{"compound": "Au₂YSi₂", "space_group": "I4/mmm, no. 139", "method": "r2SCAN", "lowest zone-center optical phonon frequency (negative if imaginary) [cm-1]": 45.57}
{"compound": "Li2Sc2STe3", "space_group": "C2", "method": "PBEsol", "lowest zone-center optical phonon frequency (negative if imaginary) [cm-1]": 43.36, "mean high-frequency relative permittivity": 5.965, "directionally averaged long-wavelength refractive index": 2.442}
{"compound": "strontium orthogermanate", "space_group": "P2₁/m, no. 11", "system": "P = 4 GPa", "method": "r2SCAN+D3(BJ)-ATM", "lowest zone-center optical phonon frequency (negative if imaginary) [cm-1]": 27.38, "mean high-frequency relative permittivity": 3.174, "directionally averaged long-wavelength refractive index": 1.782}
{"compound": "Ru₃Fe₃NbTa₂Ti₃", "space_group": "Cmm2, no. 35", "method": "PBEsol", "lowest zone-center optical phonon frequency (negative if imaginary) [cm-1]": 113.1}
{"compound": "NbS₂H", "space_group": "R3m, no. 160", "method": "PET-MAD-S 1.6+D3(BJ) (machine-learned potential)", "lowest zone-center optical phonon frequency (negative if imaginary) [cm-1]": 242.1}
{"compound": "divanadium pentasulfide", "space_group": "P2₁/m, no. 11", "method": "r2SCAN+D3(BJ)", "lowest zone-center optical phonon frequency (negative if imaginary) [cm-1]": 74.24}
{"compound": "La2Cr2O3Te2", "space_group": "I4/mmm", "method": "r2SCAN", "remark": "not the ground state", "lowest zone-center optical phonon frequency (negative if imaginary) [cm-1]": 66.30}
{"compound": "AlIn₅P₄Sb₂", "space_group": "P3m1, no. 156", "system": "-0.75% [11̄00] uniaxial strain", "method": "SevenNet-l3i5 (machine-learned potential)", "lowest zone-center optical phonon frequency (negative if imaginary) [cm-1]": 20.86}
{"compound": "sodium metathioantimonite", "space_group": "R3m, no. 160", "method": "PET-OMAD-S (machine-learned potential)", "lowest zone-center optical phonon frequency (negative if imaginary) [cm-1]": 67.91}
{"compound": "Ag₃ScLuLa", "space_group": "I4/mmm, no. 139", "method": "r2SCAN", "lowest zone-center optical phonon frequency (negative if imaginary) [cm-1]": 30.14}
{"compound": "Sn₃Si₂Ge", "space_group": "Imm2, no. 44", "system": "(001) in-plane biaxial strain of -0.5%", "method": "LDA", "lowest zone-center optical phonon frequency (negative if imaginary) [cm-1]": 63.43}
{"compound": "CuAu-ordered copper gallium disulfide", "method": "HSE06", "lowest zone-center optical phonon frequency (negative if imaginary) [cm-1]": 87.30}